Computed values

Crystal & Symmetry & Functional & Volume per atom [Å3/atom] \\
\hline
Cu$_{31}$YO$_{48}$ & R3 & r²SCAN+U & 10 \\
Ga$_2$ZnLu$_2$O$_7$ & P6$_3$mc & r²SCAN & 12 \\
FeAuB & Cmcm & r²SCAN & 11 \\
Bi$_3$SnIn$_4$Ni$_6$ & R3m & r²SCAN & 21 \\
In$_{13}$Bi$_2$Se$_{21}$ & R$\bar{3}$ & r²SCAN+rVV10 & 26 \\
ordered Cd$_{0.5}$Zn$_{0.5}$Te & I$\bar{4}$2d & r²SCAN & 32 \\
ErGeSe$_3$ & R$\bar{3}$ & HSE06+D3 & 25 \\
In$_2$PdBa & Cmcm & r²SCAN & 27 \\